Computed values

Within DFT-PBEsol, substitutional Mn (Pt site) at the 1/2⟨110⟩ dislocation of 60° character in Pt (No. 225) (b = 1/2⟨110⟩, line direction ⟨110⟩, slip plane (111), defect spacing of 8.3 Å along the line) is found to have a distance between Mn and its closest neighboring atom at the core of 2.67 Å, a Löwdin atomic charge of Mn at the dislocation core of 0.56 e, a Hirshfeld-projected atomic moment of manganese at the dislocation core of 3.49 μB, a distance r from the core center, most stable site of 5.3 Å and an excess Voronoi cell volume at its preferred segregation site in the solute-free core of -1.1 %.